Calculated properties

## metal-insulator-metal stack (amorphous SiO2, TaN(001) electrodes, O excess of 4.0 atoms/nm²), Ta atom (bonded to 5 N at 2.18 to 2.34 Å; 1.9 Å from the defect's centre; 4.4 Å into the electrode from the electrode's other outer plane) at an N vacancy (4.4 Å into the electrode from the electrode's outer plane) in a stack
PBEsol ΔSCF on r²SCAN geometries results
remark: atoms' shifts narrowly missed their lab check; one small model of the interface
Ta 4f CLS vs. the same atom with the defect absent: -0.66 eV
Ta 4f initial-state shift referenced to the same atom without the defect: -0.75 eV
final-state component of the Ta 4f CLS vs. the same atom in the defect-free cell: 0.09 eV